r2SCAN+rVV10 gives Sr3SnSe2S2 (space group Cm) a volume per atom of 28.8 Å³ per atom.
r2SCAN+rVV10 predicts that BaZrSeS2 (space group P4/mbm) has a volume per atom of 25.8 Å³ per atom.
r²SCAN gives Ta5Ga2Sn (space group Fmmm) an E_f of -0.24 eV per atom.
HSE gives orthorhombic yttrium tungstate a calculated electronic band gap of 6.18 eV.
r²SCAN gives Er6Ni5Si5I (space group P-6m2) a shear modulus of 41 GPa and a tensile modulus of 107 GPa.
r²SCAN predicts that the Ca2AgReO6(11-2) surface (space group P2_1/c) has a surface energy per unit area of 0.80 J/m^2.
r2SCAN+rVV10 predicts that spinel cadmium indium selenide has a volume per atom of 26.4 Å³ per atom.
r²SCAN gives KTi3Mo10S26 (space group Pm) a volume per atom of 24.4 Å³ per atom.
r²SCAN gives cobalt monoaluminide (CoAl) (space group Imma) an E_form of the lowest-energy stoichiometric antisite pair of 1.42 eV.
r²SCAN gives nickel gallium oxide (NiGa2O4) (space group P4_122) a crystal density of 6.16 g cm⁻³, an energy relative to competing phases of -42 meV per atom and a cohesive energy of 4.93 eV per atom.
HSE06 (on a learned potential's structures, which DFT didn't relax again where its forces were small, with any size correction from that potential's own relaxations, and in HSE06's lattice) gives Ca9Sc2O12 (space group P-3m1) (ion: Cu, by: interstitial, directions: 1) an Em (Cu_i, lowest-barrier path, HSE06) of 3.10 eV.
r²SCAN predicts that the Zn8(NH2)3(OH)2F11(101) surface (space group P1) has a surface energy per unit area of 0.34 J/m^2.
r²SCAN gives Ta3W2In (space group Cmcm) a volume per atom of 18.3 Å³ per atom.
r²SCAN predicts that the Ru3OsGeSi3(210) surface (space group P2_1) (remark: may be polar) has a surface energy per unit area of 2.22 J/m^2.
GGA-PBEsol predicts that BaHfN2 (space group P4/nmm) has a shear modulus of 42 GPa and a tensile modulus of 113 GPa.
r²SCAN gives the Al3TaW3N8(10-11) surface (space group P6_3/mmc) (remark: may be polar) a surface energy per unit area of 2.78 J/m^2.